Computed values

[PW91] rhodium aluminide, thin (110)-oriented layer, thickness of about 8 Å, with substitution of the outermost Al by Zr: DOS near EF (about ±0.2 eV) = 0.606 states/eV per atom